DFT results

Task: estimate the CAM-B3LYP result for Cs2SiCl6 (Fm-3m).
Answer: calculated E_g (direct) 7.891 eV

Q: What does r2SCAN meta-GGA give for Ga3AlPAs3 (Pmm2) (biaxially strained by -1.5% in the (001) plane)?
A: The calculated E_g (direct) is 1.548 eV.

Q: What does HSE06 hybrid DFT give for SrCaAgBi (F-43m) (remark: doubtful)?
A: The calculated E_g (direct) is 0.392 eV.

Task: estimate the HSE06 hybrid DFT result for magnesium silicide (Fm-3m) (biaxially strained by +1.5% in the (110) plane).
Answer: calculated E_g (direct) 2.272 eV, strain energy 3.984 meV per atom and average in-plane normal stress (+ tensile, − compressive) 1.953 GPa
In experiments on unstrained Mg2Si (Fm-3m), the smallest direct gap is 2.17 eV.

Q: What does HSE06 hybrid DFT give for CdMg3SeTe3 (R3m) (at 2 GPa)?
A: The calculated E_g (direct) is 2.256 eV.

Task: estimate the vdW-DF-cx result for calcium oxide.
Answer: calculated E_g (direct) 4.010 eV
Experiment gives CaO (Fm-3m) a smallest direct gap of 6.88 eV (NaCl type, single crystal, 2 K, direct gap at X point).

Task: estimate the HISS+SOC result for Cu2CdPbS2Se2 (C2) (remark: doubtful).
Answer: calculated E_g (direct) 0.648 eV

Q: What does r2SCAN0 give for the Ti-Au-In compound TiAuIn (F-43m) (biaxially strained by +2% in the (001) plane)?
A: The calculated E_g (direct) is 1.756 eV.

Q: What does HISS give for Be3ZnSe3Te (Pm)?
A: The calculated E_g (direct) is 3.162 eV and the directional harmonic mean hole mass ⟨1/m_h*⟩⁻¹ is 0.348 m_0.

Task: estimate the HSE06 hybrid DFT result for KHBr2 (I4/mcm).
Answer: calculated E_g (direct) 5.675 eV

Q: What does rev-vdW-DF2 give for fergusonite lutetium niobate (C2/c)?
A: The calculated E_g (direct) is 3.664 eV.

Q: What does HSE06 hybrid DFT give for the potassium gallium bromide K4GaBr5 (I4)?
A: The calculated E_g (direct) is 4.350 eV.